First-principles data

compound  case  functional  remark  ΔE_def of the membrane [eV]  total spin magnetic moment [μB]
one F atom on free-standing graphene with a divacancy whose 4 rim atoms each carry one H  translocation transition state  r2SCAN+rVV10  the highest hop lies on one face, not in the crossing  1.37  1